{"formula": "Fe4Pt2Pd2Ni", "case": "(100)-oriented film, ~11 Å thick, indexed on the ordered crystal's axes, outermost Pd replaced by Ag", "xc": "r²SCAN", "remark": "doubtful", "density of states within about 0.2 eV of the Fermi level [states/eV per atom]": 0.617, "spin polarisation near the Fermi level [%]": -55.02}
{"formula": "UHg2", "sg": "P6/mmm", "case": "(11-20) surface, 7.6 Å film", "xc": "LDA", "density of states within about 0.2 eV of the Fermi level [states/eV per atom]": 2.375, "spin polarisation near the Fermi level [%]": 58.39, "largest spin moment on one atom [μB]": 2.555}
{"formula": "Nb3V4Sn2", "sg": "P-3m1, #164", "xc": "r2SCAN+SOC", "density of states within about 0.2 eV of the Fermi level [states/eV per atom]": 1.049}
{"formula": "Fr2N2Br", "sg": "C2/m, #12", "case": "(010) facet, 9.9 Å thick layer", "xc": "optPBE-vdW", "density of states within about 0.2 eV of the Fermi level [states/eV per atom]": 0.889}
{"formula": "Ti2NiAs", "sg": "P21/m", "case": "(001) surface, 13.1 Å film", "xc": "SCAN+rVV10", "density of states within about 0.2 eV of the Fermi level [states/eV per atom]": 0.985}
{"formula": "HfZrB4", "sg": "P6/mmm, #191", "case": "(11-20) facet, 6.3 Å thick layer", "xc": "WC", "density of states within about 0.2 eV of the Fermi level [states/eV per atom]": 0.408}
{"formula": "TiAlV2C4", "sg": "C2/m, #12", "case": "(010) facet, 7.4 Å thick layer", "xc": "r²SCAN", "density of states within about 0.2 eV of the Fermi level [states/eV per atom]": 0.374}
{"formula": "Pt4Ni", "sg": "I4/m, #87", "case": "(110) facet, 12.9 Å thick layer", "xc": "GGA-PBEsol", "density of states within about 0.2 eV of the Fermi level [states/eV per atom]": 1.785, "spin polarisation near the Fermi level [%]": -17.22, "largest spin moment on one atom [μB]": 0.674}